Calculated properties

- BaAlGeF in P4/nmm, (101) surface, 11.6 Å film: PET-OMat-S (machine-learned potential) surface energy 0.57 J/m²
- CaAg2GeS4 in I222, (100) surface, 13.5 Å film: HSE06 surface energy 0.29 J/m²
- MgOsO4 in Cmmm, (010) surface, 6.5 Å film: SevenNet-0+D3(BJ) (machine-learned potential) surface energy 0.67 J/m²
- Zr8N2O3(110) in C2/m, t_film = 16.4 Å: PBEsol surface energy 2.14 J/m²
- MgHg2Te3(010) in Imm2, t_film = 20.6 Å: r2SCAN surface energy 0.15 J/m²
- SrTcO3 in C2/m, (110) surface, 10.4 Å film: r2SCAN+D3(BJ)-ATM surface energy 0.99 J/m²
- CrIr(11-20) in P-6m2, t_film = 9.3 Å: HSE06 (remark: doubtful: it includes the strain energy of another functional's geometry) surface energy 3.02 J/m²
- MoRu2Ni(100) in Imm2, t_film = 4.1 Å: HSE06 (remark: doubtful: it includes the strain energy of another functional's geometry) surface energy 2.74 J/m²